First-principles data

## Sr₃Sc₂O₅Te in P4/mmm
HSE06 results
lattice parameter a: 4.130 Å
length of lattice vector c: 11.20 Å
calculated density: 4.873 g/cm^3
average nearest-neighbor distance: 2.338 Å

## SrZnInGa2 in C2
r2SCAN results
lattice parameter a: 6.283 Å
unit cell dimension b: 11.28 Å
length of lattice vector c: 4.435 Å
calculated density: 6.073 g/cm^3
average nearest-neighbor distance: 2.749 Å
average distance d_avg from Ga to the 4 nearest atoms: 2.704 Å

## TaMo₃Se₇Te in P3m1, under 1.5 GPa pressure
r2SCAN+D3(BJ) results
lattice parameter a: 3.351 Å
length of lattice vector c: 25.60 Å
calculated density: 7.666 g/cm^3
average nearest-neighbor distance: 2.552 Å
smallest first-neighbour distance of selenium: 2.517 Å
distance from selenium to the furthest atom in its first coordination sphere: 2.567 Å

## γ-gallium monoselenide in R3m, uniaxially strained by +0.8% along [11̄00]
HSE06+D3 results
lattice parameter a: 3.781 Å
length of lattice vector c: 24.47 Å
calculated density: 4.913 g/cm^3
average nearest-neighbor distance: 2.455 Å
smallest first-neighbour distance of gallium: 2.450 Å
distance from gallium to the furthest atom in its first coordination sphere: 2.465 Å
experiment: unstrained GaSe (hexagonal, P63/mmc): density 5.03 g/cm³; unstrained GaSe (γ, R3m): a = 3.747, c = 23.91 Å

## RbLi2F3 in I4/mmm
r2SCAN results
lattice parameter a: 3.857 Å
length of lattice vector c: 9.775 Å
calculated density: 3.570 g/cm^3
average nearest-neighbor distance: 2.065 Å

## ErFe₂Si₂ in I4/mmm, under biaxial strain of -2% in the (001) plane
PBEsol results
lattice parameter a: 3.810 Å
length of lattice vector c: 9.722 Å
calculated density: 7.885 g/cm^3
average nearest-neighbor distance: 2.390 Å
smallest first-neighbour distance of iron: 2.245 Å
distance from iron to the furthest atom in its first coordination sphere: 2.245 Å
experiment: unstrained ErFe2Si2 (ThCr2Si2 type, I4/mmm): a = 3.889, c = 9.899 Å

## In3GaP3As in Cm
r2SCAN results
lattice parameter a: 13.69 Å
unit cell dimension b: 4.125 Å
length of lattice vector c: 7.168 Å
calculated density: 4.846 g/cm^3
average nearest-neighbor distance: 2.478 Å
interaxial angle β in the conventional cell: 99.87 degrees

## Sb₂S₂Se in R3m
r2SCAN+D3(BJ) results
lattice parameter a: 3.929 Å
length of lattice vector c: 28.09 Å
calculated density: 5.128 g/cm^3
average nearest-neighbor distance: 2.749 Å

## Hg3As2I2 in C2/m, at 2 GPa
r2SCAN+D3(BJ) results
lattice parameter a: 12.39 Å
unit cell dimension b: 3.918 Å
length of lattice vector c: 8.537 Å
calculated density: 8.185 g/cm^3
average nearest-neighbor distance: 2.643 Å
smallest first-neighbour distance of mercury: 2.508 Å

## 8H-zinc monosulfide in P6₃mc, under biaxial strain of +1.6% in the (112̄0) plane
r2SCAN results
lattice parameter a: 3.844 Å
length of lattice vector c: 25.31 Å
calculated density: 4.054 g/cm^3
average nearest-neighbor distance: 2.344 Å
smallest first-neighbour distance of zinc: 2.343 Å
distance from zinc to the furthest atom in its first coordination sphere: 2.360 Å
experiment: unstrained ZnS (8H, P63mc): a = 3.82, c = 24.96 Å; unstrained ZnS (phase not stated): density 4.075 g/cm³

## wurtzite aluminium antimonide
r2SCAN results
lattice parameter a: 4.354 Å
length of lattice vector c: 7.179 Å
calculated density: 4.191 g/cm^3
average nearest-neighbor distance: 2.672 Å
average distance d_avg from Sb to the 4 nearest atoms: 2.675 Å
experiment: AlSb (cubic, F-43m): density 4.26 g/cm³ (298 K)

## ditin trioxide in P2₁/c, under biaxial strain of -0.75% in the (001) plane
r2SCAN results
lattice parameter a: 7.345 Å
unit cell dimension b: 5.362 Å
length of lattice vector c: 7.716 Å
calculated density: 6.825 g/cm^3
average nearest-neighbor distance: 2.072 Å
smallest first-neighbour distance of tin: 2.036 Å